Computed values

1. CoNi₂Ge₂ in P2₁/m: r²SCAN density 8.53 g/cm³, energy above competing phases 22 meV/atom, cohesive energy 4.55 eV/atom, states at Fermi level 0.54 per eV per atom
2. Au₂SbI in P4/mmm: r2SCAN+rVV10 magnetic moment 0.00 μB/atom
3. Cu₂V₆O₁₅ in P-1: r²SCAN shear modulus 43 GPa, Young's modulus 113 GPa
4. Mg2CdBi2 in P21/m: r2SCAN+rVV10 volume 27.8 Å³/atom
5. BiMg₂Se₃F in P-6m2: r2SCAN+rVV10 calculated least direct gap 2.05 eV
6. Ca₃FeO₅ in P6₃/mmc: r²SCAN (remark: the magnetic order is undecided) magnetic moment 0.00 μB/atom
7. AlVO₄(01-12) surface in P3₁21: r²SCAN ionization potential 8.21 eV
8. CmCoGa in P-62m: r²SCAN largest atomic moment 6.78 μB, magnetisation 1.43 T, size of the spin polarisation at Fermi level 35 %
9. K2RuNb3O11 in P1: r²SCAN shear modulus 77 GPa, Young's modulus 198 GPa
10. Li₂Bi₄Se₇ in R-3m: r2SCAN+rVV10 magnetic moment 0.00 μB/atom
11. Ti₃SiO₈ in C2/c: r2SCAN+U shear modulus 115 GPa, Young's modulus 299 GPa
12. S in P3₂21: rev-vdW-DF2 magnetic moment 0.00 μB/atom
13. BaCu₃O₄ in P4/mmm: HSE06 calculated band gap 1.72 eV
14. BN in F-43m: GGA-PBEsol density 3.52 g/cm³, energy above competing phases -1209 meV/atom [experimental value: density = 3.49 g/cm³ (zincblende, ceramic, sintered compact)]
15. GaHf₂O₄ in Cm: r²SCAN formation energy -2.94 eV/atom
16. In₂AlAsP₂ in P1: r2SCAN+rVV10 volume 24.4 Å³/atom